DFT results

Q: What does HSE06 give for a rhombohedral ordered Mg0.4Cd0.6Se0.2Te0.8(11-20) slab in R3m (slab thickness = 4.5 Å)?
A: The average distance from each atom to its closest neighbor is 2.679 angstrom, the slab thickness between the outermost nuclei is 2.915 angstrom and the shortest interatomic distance d_min is 2.515 angstrom.

Task: estimate the r2SCAN result for a rhombohedral LaY4(0001) slab in R-3m (slab thickness = 14.4 Å).
Answer: average distance from each atom to its closest neighbor 3.533 angstrom, slab thickness between the outermost nuclei 11.67 angstrom and shortest interatomic distance d_min 3.505 angstrom

Task: estimate the r2SCAN+D3(BJ) result for a two-dimensional crystal of β-Cl3Tc (2 ML).
Answer: average distance from each atom to its closest neighbor 2.361 angstrom, z_max − z_min of the atomic positions 9.318 angstrom and avg. interlayer spacing 5.993 angstrom

Q: What does HSE06 give for a tetragonal GeTe4Zn2(1 0 1) slab in I-42m (slab thickness = 16.0 Å)?
A: The average distance from each atom to its closest neighbor is 2.596 angstrom, the slab thickness between the outermost nuclei is 15.11 angstrom and the shortest interatomic distance d_min is 2.543 angstrom.

Q: What does HSE06 give for the (10-10) surface of Ca2PbBr6 in P-31m (12.6 Å film)?
A: The average distance from each atom to its closest neighbor is 2.844 angstrom, the slab thickness between the outermost nuclei is 11.11 angstrom and the shortest interatomic distance d_min is 2.775 angstrom.

Q: What does r2SCAN give for the (001) surface of AuIn in Cmcm (6.4 Å film)?
A: The average distance from each atom to its closest neighbor is 2.814 angstrom, the slab thickness between the outermost nuclei is 4.415 angstrom and the shortest interatomic distance d_min is 2.783 angstrom.

Q: What does HSE06 give for a monoclinic CuScSrTe3(0 1 0) slab in P21/m (slab thickness = 10.5 Å)?
A: The average distance from each atom to its closest neighbor is 2.777 angstrom, the slab thickness between the outermost nuclei is 9.888 angstrom and the shortest interatomic distance d_min is 2.537 angstrom.

Task: estimate the r2SCAN result for an orthorhombic Ag4AlAu(0 1 0) slab in Cmmm (slab thickness = 18.8 Å).
Answer: average distance from each atom to its closest neighbor 2.814 angstrom, slab thickness between the outermost nuclei 16.85 angstrom and shortest interatomic distance d_min 2.797 angstrom

Task: estimate the r2SCAN result for a monoclinic Ag6Au3In2(1 0 0) slab in C2/m (slab thickness = 8.7 Å).
Answer: average distance from each atom to its closest neighbor 2.829 angstrom, slab thickness between the outermost nuclei 7.833 angstrom and shortest interatomic distance d_min 2.769 angstrom

Task: estimate the r2SCAN result for the (11-20) surface of CaLaPd4Ga2 in P-6m2 (8.7 Å film).
Answer: average distance from each atom to its closest neighbor 2.649 angstrom, slab thickness between the outermost nuclei 6.850 angstrom and shortest interatomic distance d_min 2.537 angstrom

Task: estimate the r2SCAN result for a rhombohedral Ag4Al3(11-20) slab in R3m (slab thickness = 5.8 Å).
Answer: average distance from each atom to its closest neighbor 2.678 angstrom, slab thickness between the outermost nuclei 4.263 angstrom and shortest interatomic distance d_min 2.632 angstrom

Task: estimate the r2SCAN result for the (10-10) surface of ScZnIn in P-62m (13.1 Å film).
Answer: average distance from each atom to its closest neighbor 2.804 angstrom, slab thickness between the outermost nuclei 11.45 angstrom and shortest interatomic distance d_min 2.715 angstrom

Q: What does PBEsol give for a monoclinic Ba2GeO2Te2(0 1 0) slab in P21/m (slab thickness = 15.9 Å)?
A: The average distance from each atom to its closest neighbor is 2.243 angstrom, the slab thickness between the outermost nuclei is 14.29 angstrom and the shortest interatomic distance d_min is 1.784 angstrom.

Task: estimate the HSE06 result for an orthorhombic ordered K0.6Na0.4I(1 0 0) slab in Immm (slab thickness = 9.5 Å).
Answer: average distance from each atom to its closest neighbor 3.226 angstrom, slab thickness between the outermost nuclei 7.687 angstrom and shortest interatomic distance d_min 3.013 angstrom

Q: What does HSE06 give for the (11-20) surface of Zn4S3Te in R3m (3.9 Å film)?
A: The average distance from each atom to its closest neighbor is 2.301 angstrom, the slab thickness between the outermost nuclei is 3.005 angstrom and the shortest interatomic distance d_min is 2.255 angstrom.

Q: What does PBEsol give for a (100)-cut slab of Al2InZn2 (slab thickness of about 10 Å, indexed in the ordered cell, In atoms nearest the surface replaced with Sn)?
A: The average distance from each atom to its closest neighbor is 2.602 angstrom, the z_max − z_min of the atomic positions is 8.021 angstrom and the substituent–host nearest-neighbor distance in the film is 2.912 angstrom.

Task: estimate the r2SCAN result for a tetragonal Au2Cu2Sn(1 0 0) slab in P4/mbm (slab thickness = 3.5 Å).
Answer: average distance from each atom to its closest neighbor 2.547 angstrom, slab thickness between the outermost nuclei 2.350 angstrom and shortest interatomic distance d_min 2.456 angstrom

Task: estimate the PBEsol result for a cubic GdMg3(1 1 0) slab in Fm-3m (slab thickness = 5.1 Å) (remark: not the ground state).
Answer: average distance from each atom to its closest neighbor 3.134 angstrom, slab thickness between the outermost nuclei 3.471 angstrom and shortest interatomic distance d_min 3.113 angstrom

Q: What does r2SCAN give for a tetragonal CoNi4(1 0 0) slab in I4/m (slab thickness = 8.2 Å)?
A: The average distance from each atom to its closest neighbor is 2.387 angstrom, the slab thickness between the outermost nuclei is 7.461 angstrom and the shortest interatomic distance d_min is 2.337 angstrom.

Q: What does HSE06 give for a tetragonal BiCaIO2(1 0 0) slab in I4mm (slab thickness = 8.0 Å)?
A: The average distance from each atom to its closest neighbor is 2.378 angstrom, the slab thickness between the outermost nuclei is 9.322 angstrom and the shortest interatomic distance d_min is 2.049 angstrom.

Q: What does r2SCAN give for an orthorhombic CoNbP(1 0 0) slab in Pnma (slab thickness = 9.1 Å)?
A: The average distance from each atom to its closest neighbor is 2.304 angstrom, the slab thickness between the outermost nuclei is 8.715 angstrom and the shortest interatomic distance d_min is 2.109 angstrom.

Q: What does r2SCAN give for a tetragonal CoRu3Sc4(1 0 0) slab in I4/mmm (slab thickness = 11.1 Å)?
A: The average distance from each atom to its closest neighbor is 2.682 angstrom, the slab thickness between the outermost nuclei is 8.889 angstrom and the shortest interatomic distance d_min is 2.595 angstrom.

Q: What does r2SCAN give for an orthorhombic CoFe2Pt3(0 1 0) slab in Cmmm (slab thickness = 11.4 Å)?
A: The average distance from each atom to its closest neighbor is 2.643 angstrom, the slab thickness between the outermost nuclei is 9.582 angstrom and the shortest interatomic distance d_min is 2.611 angstrom.

Q: What does PBEsol give for an orthorhombic SeTe(0 0 1) slab in P212121 (slab thickness = 16.8 Å)?
A: The average distance from each atom to its closest neighbor is 2.567 angstrom, the slab thickness between the outermost nuclei is 15.20 angstrom and the shortest interatomic distance d_min is 2.526 angstrom.

Task: estimate the r2SCAN result for a hexagonal CaHg2(11-20) slab in P6/mmm (slab thickness = 4.9 Å).
Answer: average distance from each atom to its closest neighbor 3.111 angstrom, slab thickness between the outermost nuclei 2.784 angstrom and shortest interatomic distance d_min 3.033 angstrom

Task: estimate the r2SCAN result for a rhombohedral AlS2Sn(11-20) slab in R-3m (slab thickness = 3.5 Å).
Answer: average distance from each atom to its closest neighbor 2.413 angstrom, slab thickness between the outermost nuclei 2.254 angstrom and shortest interatomic distance d_min 2.260 angstrom

Task: estimate the PBEsol result for a (100)-cut slab of Pt3Ti (thickness ~8 Å, Ni replacing the outermost Pt atoms).
Answer: average distance from each atom to its closest neighbor 2.479 angstrom, z_max − z_min of the atomic positions 5.313 angstrom and substituent–host nearest-neighbor distance in the film 2.445 angstrom

Q: What does HSE06 give for a monoclinic Pb3SSeTe(1 0 0) slab in C2/m (slab thickness = 13.0 Å)?
A: The average distance from each atom to its closest neighbor is 2.884 angstrom, the slab thickness between the outermost nuclei is 11.89 angstrom and the shortest interatomic distance d_min is 2.745 angstrom.

Task: estimate the PBEsol result for an orthorhombic Co2N(1 0 0) slab in Pnnm (slab thickness = 4.2 Å).
Answer: average distance from each atom to its closest neighbor 1.816 angstrom, slab thickness between the outermost nuclei 2.895 angstrom and shortest interatomic distance d_min 1.785 angstrom

Task: estimate the r2SCAN result for an orthorhombic Si10VW4(0 0 1) slab in Fmmm (slab thickness = 11.3 Å).
Answer: average distance from each atom to its closest neighbor 2.533 angstrom, slab thickness between the outermost nuclei 9.105 angstrom and shortest interatomic distance d_min 2.504 angstrom

Q: What does r2SCAN give for a hexagonal Cu2Nb(10-10) slab in P6/mmm (slab thickness = 11.0 Å)?
A: The average distance from each atom to its closest neighbor is 2.501 angstrom, the slab thickness between the outermost nuclei is 9.851 angstrom and the shortest interatomic distance d_min is 2.459 angstrom.

Task: estimate the r2SCAN result for an orthorhombic CsI5Tl4(0 0 1) slab in Immm (slab thickness = 12.5 Å).
Answer: average distance from each atom to its closest neighbor 3.423 angstrom, slab thickness between the outermost nuclei 10.28 angstrom and shortest interatomic distance d_min 3.350 angstrom